Simulation summary

compound	space group	system	method	result
cubic diamond (carbon)	-	Si–N defect pair (SiC–NC), charge 0, spin 1/2, about Cs symmetry, nucleus: C with 3 C at 1.48 to 1.49 Å, with the most spin	HSE06	¹³C Fermi contact term a 184 MHz; ¹³C anisotropic hyperfine parameter b (A∥ = a + 2b) 69.5 MHz; site spin magnetisation (Voronoi-cell integration) 0.584 electrons; s contribution to the site's PAW-sphere spin magnetisation 0.037 electrons; net p-electron spin within the atom's projector augmented-wave sphere 0.379 electrons
4H-SiC	P63mc	B on C's site next to Cl on C's site, 4H polytype, charge +1, spin 1/2, on the hexagonal site of C and the quasi-cubic site of C, about Cs symmetry, nucleus: C with 4 Si at 1.83 to 1.91 Å, 1.83 Å from the atom with the most spin, mean of 2 alike	DD-PBE0 on HSE06 geometries	¹³C Fermi contact term a 30.6 MHz; ¹³C anisotropic hyperfine parameter b (A∥ = a + 2b) 2.08 MHz; site spin magnetisation (Voronoi-cell integration) 0.032 electrons